Computed values

ScAl₇N₈ [Cm], Ca_Sc, atomically ordered alloy by DFT (r2SCAN) -> d_min(Ca–N), q = 0 2.17 angstrom, magnitude of the Ca displacement from its lattice site for defect charge 0 0.12 angstrom